HfSnS₂Se₂ [P3m1] (under uniaxial strain of -2.25% in the [112̄0] direction) was studied in r2SCAN+D3(BJ), where its length of lattice vector a equals 3.708 Å, its c-axis length equals 12.31 Å, its crystallographic density D_x equals 5.965 g/cc, its nearest-neighbor distance averaged over all atoms equals 2.588 Å, its distance from hafnium to the closest atom in its first coordination shell equals 2.535 Å and its longest Hf bond length in the first coordination shell equals 2.678 Å. WNbVSi₆ [P2] (under uniaxial strain of -2.4% in the [001] direction) was studied in DFT (PBE), where its N(E) within ~0.2 eV of E_F equals 0.398 states/eV per atom, its strain-induced change in total energy equals 9.088 meV per atom and its uniaxial stress σ (positive in tension) equals -8.815 GPa. Within hybrid DFT (HSE06), Sb₃AsSe₃ [R3m] is found to have a calculated minimum vertical band gap of 1.712 eV. ZrTaNbN3 [C2/c] (+1% uniaxial strain along [001]) was studied in DFT (PBE), where its N(E) within ~0.4 eV of E_F equals 0.348 states/eV per atom, its strain-induced change in total energy equals 1.122 meV per atom and its uniaxial stress σ (positive in tension) equals 3.168 GPa. ordered Si₀.₅Ge₀.₅ [P2₁] was studied in DFT (r2SCAN), where its V/N equals 21.4 A^3/atom. Within DFT (PBEsol), MgZnSiO₄ [Imma] is found to have an electron band mass of 0.33 mₑ. Within DFT (r2SCAN), CsKMgSe2 [P-4m2] (at 4.5 GPa) is found to have a V/N of 30.1 A^3/atom. Within DFT (PBEsol), fluorite-type NbH2 [Fm-3m] is found to have a N(E) within ~0.2 eV of E_F of 0.332 states/eV per atom and a mean Fermi speed of 5.428 10⁵ m/s. Within DFT (PBE), AgIn [P4/mmm] is found to have a lowest zone-center optical phonon frequency (negative if imaginary) of 69.07 cm-1. Within DFT (PBEsol), Ag₂TaNbO₆ [R3] (under biaxial strain of +1.5% in the (0001) plane) is found to have a V/N of 12.1 A^3/atom. SnGe₂Te₃ [Cm] was studied in DFT (PBEsol), where its V/N equals 28.8 A^3/atom. Within DFT-LDA, NiCu₃ [P4/mmm] is found to have a V/N of 10.7 A^3/atom. HgZnSeTe [P3m1] was studied in DFT (PBEsol) (remark: without LO-TO splitting), where its highest optical phonon frequency at Γ equals 204 cm-1. CdHgSSe [R3m] (at a pressure of 4 GPa) was studied in DFT (PBEsol), where its lowest zone-center optical phonon frequency (negative if imaginary) equals 15.54 cm-1. MnCoNi2B4 [Pm] was studied in DFT (PBE), where its E_form equals -0.35 eV atom⁻¹. Within DFT-LDA, YGa₃N₄ [Pm3̄m] (lattice fixed to that of YSc₃N₄) is found to have a nearest-neighbor distance averaged over all atoms of 2.271 Å and a mean distance between the gallium site and the 6 closest atoms of 2.271 Å.